InAl5PSb5 (space group P3m1) | HSE06 | calculated band gap 0.39 eV
monoclinic Nb3TaVN5 (space group Cm), (001)-plane biaxial strain: +2% | r2SCAN | energy relative to the unstrained cell 16.99 meV/atom | mean in-plane stress, positive in tension 12.89 GPa
tetragonal Rb2TeCl4Br2 (space group I4/mmm), at the lattice parameters of Cs2TeCl4Br2 | vdW-DF3-opt1 | hole mass (harmonic mean over directions) 1.243 m_e
trigonal KMoOsO6 (space group P-31m) | r2SCAN | density 5.044 g/cm³ | mean distance to the nearest neighbour 2.025 Å | lattice constant a 5.302 Å | lattice constant c 11.39 Å
monoclinic C2H6Hg2O6S2 (space group C2/c), at a pressure of 6 GPa | MACE-MPA-0+D3(BJ) (machine-learned potential) | lowest optical phonon at the zone centre (negative if imaginary) 31.16 cm⁻¹
rhombohedral CoNi3Si4 (space group R3) | PBEsol | calculated band gap 0.00 eV
TaNbW6 (space group P4/mmm), +1% biaxial strain in the (001) plane | r²SCAN-L (remark: doubtful: the k-mesh, or the interpolation on it, may be too coarse) | density of states within about 0.2 eV of the Fermi level 0.376 states/eV per atom
orthorhombic V2CrSi6 (space group C222) | r2SCAN | lattice constant a 4.474 Å | lattice constant b 7.791 Å | lattice constant c 6.301 Å | density 4.875 g/cm³ | mean distance to the nearest neighbour 2.456 Å | shortest distance from Si to its first shell of neighbours 2.449 Å